DFT results

At the vdW-DF-cx level, Cs2LiInF6 (space group P-3m1, No. 164) (+2.25% shear, axes [11-20] and [0001]) shows a lowest q = 0 optical phonon frequency ν_opt (minus sign if imaginary) of 42.63 cm-1. At the GFN1-xTB (tight binding) level, Al4NAs2P (space group R3m, No. 160) shows a bulk modulus K of 72 GPa. According to r²SCAN+D3(BJ)-ATM, CaAg4P2 (space group Cmmm, No. 65) (-0.8% (001) biaxial strain) has a cell volume per atom of 18 A^3/atom. At the PBEsol+DMFT level, Y2FeZnO6 (space group R-3, No. 148) (at the lattice parameters of La2FeZnO6) shows a maximum PM-phase persistent d-shell moment of 2.112 Bohr magnetons and a largest equal-time local magnetic moment of any d shell of 2.401 Bohr magnetons. At the r²SCAN+SOC level, SrIrZn2 (space group R3m, No. 160) shows an electronic density of states near the Fermi level (within about 0.2 eV) of 0.508 states/eV per atom and a mean carrier speed at the Fermi energy of 4.189 10⁵ m/s. At the MACE-MPA-0 (machine-learned potential) level, ThCr2Si2-type SrCo2Si2 (space group I4/mmm, No. 139) (-1% (001) biaxial strain) shows a cell volume per atom of 17 A^3/atom. At the DFT-PBEsol level, CsLiGeF6 (space group P312, No. 149) shows a C33 of 49.50 GPa, a C44 of 12.30 GPa, a polycrystalline Poisson's ratio ν (Hill average) of 0.302, a polycrystalline P-wave velocity of 3.439 km s⁻¹, a transverse wave speed cT in a polycrystalline solid of 1.830 km s⁻¹ and an elastic Debye temperature θD of 237.7 K. According to MACE-MPA-0 (machine-learned potential), ordered TaAl0.25Ga0.75B (space group Cm, No. 8) has a transverse wave speed cT in a polycrystalline solid of 2.988 km s⁻¹ and an elastic Debye temperature θD of 426.0 K. At the OFR2 level, Y2AuCu (space group Amm2, No. 38) shows an electronic density of states near the Fermi level (within about 0.2 eV) of 0.809 states/eV per atom and a mean carrier speed at the Fermi energy of 3.252 10⁵ m/s. According to DFT-r2SCAN, Li5AgCu4 (space group Cmmm, No. 65) (remark: without LO-TO splitting) has a highest optical phonon frequency at Γ of 446 cm-1. At the mBEEF level, Ru2RhAl3 (space group Cmmm) shows an electronic density of states near the Fermi level (within about 0.2 eV) of 0.583 states/eV per atom. According to BEEF-vdW, CsRhTe2 (space group R-3m) has a lowest q = 0 optical phonon frequency ν_opt (minus sign if imaginary) of 48.71 cm-1.